{"compound": "an isolated pair of neutral He and Cr atoms", "system": "lowest electronic state found, head-on collision, by centre-of-mass energy", "method": "scalar-relativistic MP2", "remark": "not checked against measurements", "distance of closest approach (at 1000 eV) [Å]": 0.2157, "distance of closest approach (at 3000 eV) [Å]": 0.1132}
{"compound": "HfO₂ in non-crystalline form", "system": "reaction Hf-O + HCl → Hf-Cl + H-O of one molecule with one Hf-O bond, attack at the Hf of one HfO6 unit, on a typical 2.12 Å bond whose leaving O is shared by 4 Hf at 89°, 102° and 137° to it", "method": "PBE0-D3(BJ) on r2SCAN+rVV10 geometries", "remark": "the same calculation in r2SCAN+rVV10 missed its lab check on reaction energies; a learned potential made the glass; other bonds change too; the search is unsure in glasses with a metal; the molecule falls apart with no barrier", "reaction energy (from the free gas and the empty glass, negative if favourable) [eV]": 1.51}
{"compound": "IrO on the (111) surface of iridium", "method": "optB88-vdW//rev-vdW-DF2", "remark": "the same calculation in rev-vdW-DF2 missed its lab check", "formation energy (against Ir(s), H2O(g) and H2(g)) [eV]": 1.15}
{"compound": "amorphous SiO₂ surface at a coverage of 4.1 OH per nm²", "system": "C atom (in a molecule with no bond to the surface; bonded to 2 H, C and S) of intact adsorbed EtSH, areal coverage of 0.69 per square nanometer", "method": "HSE06 ΔSCF on r2SCAN+rVV10 geometries", "remark": "not checked against measurements; one small patch, and a learned potential made the glass; the surface is metastable, as it has a lower form", "core-level C 1s binding-energy shift (relative to C bonded to 2 H, C and S in gaseous EtSH) [eV]": -0.47}
{"compound": "amorphous Ga2O3", "system": "Ga atom (neighbours O at 1.86, 1.87, 1.91 and 1.92 Å; nearest metal Ga at 2.78 Å; 1.9 Å from the defect) at an O vacancy (charge +1; the missing O was bonded to 3 Ga; nearest metals Ga at 1.7 Å, Ga at 1.9 Å, Ga at 2.1 Å, Ga at 3.0 Å and Ga at 3.5 Å)", "method": "HSE06 on r2SCAN geometries", "remark": "not checked against measurements; a learned potential made the glass; this method's Ga and In couplings were 30 to 70% too small in two measured radicals; the isotropic part lacks core polarization; this form is never the stable one in HSE06", "isotropic ⁶⁹Ga hyperfine coupling [MHz]": 305, "principal ⁶⁹Ga hyperfine value (smallest in size) [MHz]": 285, "principal ⁶⁹Ga hyperfine value (middle in size) [MHz]": 288, "principal ⁶⁹Ga hyperfine value (largest in size) [MHz]": 341}
{"compound": "SiHCl₂ coadsorbed with a pre-existing CH₃CH(CH₃)O adlayer (4.4 per nm²) on Si-terminated C54-TiSi₂(111)", "system": "A = 1.36 nm²", "method": "rev-vdW-DF2", "remark": "this method missed its lab check on clean surfaces; the surface itself rearranges; the layer rearranges into a higher form than its reference, and a lower one may exist; an adsorbed state may be short-lived; the layer has a lower arrangement that the search missed; the search may have missed a lower arrangement of the layer", "formation energy (against HCl(g), SiH4(g) and H2(g)) [eV]": -0.96, "change in adsorption energy from the clean surface (positive if weaker) [eV]": 1.34}
{"compound": "amorphous In-Ga-Zn oxide (In:Ga:Zn = 3:1:2)", "system": "O atom (bonded to 1 In and 2 Ga; 3.28 Å from the defect) at interstitial H (charge +1; as a hydroxyl; nearest metals In at 2.6 Å, In at 2.7 Å, In at 2.7 Å, Zn at 2.9 Å and Ga at 3.0 Å)", "method": "r2SCAN", "remark": "not checked against measurements; a learned potential made the glass; the structure isn't a minimum in HSE06; without the cell's charged background, about 0.2 eV higher per unit of positive charge; with the core hole its sign may differ", "initial-state O 1s binding-energy shift (relative to its element's mean in the defect-free film) [eV]": 0.57, "initial-state O 1s binding-energy shift (relative to the same atom without the defect) [eV]": -0.17}
{"compound": "Hf₂Si₂O₅N₂ in non-crystalline form", "system": "reaction Hf-N + HF → Hf-F + H-N of one molecule with one Hf-N bond, at one 2.12 Å bond picked for a low product, with the attacked Hf bonded to 3 N and 3 O, and the leaving N to 2 Si and 1 Hf at angles of 121° and 123° to the bond", "method": "r2SCAN on r2SCAN+rVV10 geometries", "remark": "the same calculation in r2SCAN+rVV10 missed its lab check on reaction energies; a learned potential made the glass; other bonds change too; the search is unsure in glasses with a metal; the molecule splits at another bond first; the attacked bond doesn't fully break", "reaction energy (from the free gas and the empty glass, negative if favourable) [eV]": -1.98}
{"compound": "SiF(OH) → SiF + OH (gas phase)", "method": "CCSD(T)//ωB97X-D3(BJ)", "remark": "not checked against measurements", "bond dissociation energy at 0 K [eV]": 5.51}
{"compound": "RuO₂(H₂O)₄²⁺ (aq)", "system": "spin-1 octahedral complex", "method": "B3LYP-D4/C-PCM with 12 explicit outer waters", "mean bond length from Ru to oxo [Å]": 1.704, "mean bond length from Ru to water [Å]": 2.100, "mean number of hydrogen bonds donated to the outer waters": 8, "mean number of hydrogen bonds accepted from the outer waters": 1}
{"compound": "clean Cu(111) surface", "system": "reaction HfCl4 → HfCl3* + Cl* at a full inhibitor layer of pyridine (bound by pyridine → C5H4N* + ½ H2; 4.7 per nm²), supercell area of 1.48 nm²", "method": "r2SCAN+rVV10", "remark": "the inhibitors move aside, over an unknown barrier", "reacting Hf-Cl distance at the transition state [Å]": 3.40, "reacting Cl-Cu distance at the transition state [Å]": 2.62}
{"compound": "the gas-phase ion-pair formation e⁻ + SiH3(NsBu2) → SiH2(NsBu2)⁺ + H⁻ + e⁻", "method": "r2SCAN-D4//ωB97X-D3(BJ)", "remark": "not checked against measurements", "thermochemical threshold energy at 0 K [eV]": 8.92}